First-principles data

Q: What does GGA-PBE give for the (100) surface plane of vanadium tungsten molybdenum silicide (VWMoSi6) in Fmm2 (film thickness 9.1 Å)?
A: The mean density of states in a window of roughly ±0.2 eV centred on E_F is 0.685 states/eV per atom.

Task: estimate the GGA-PBEsol result for the (110) surface plane of Fe2Co3Ga intermetallic in P4/mmm (film thickness 4.0 Å) (remark: doubtful).
Answer: mean density of states in a window of roughly ±0.2 eV centred on E_F 1.002 states/eV per atom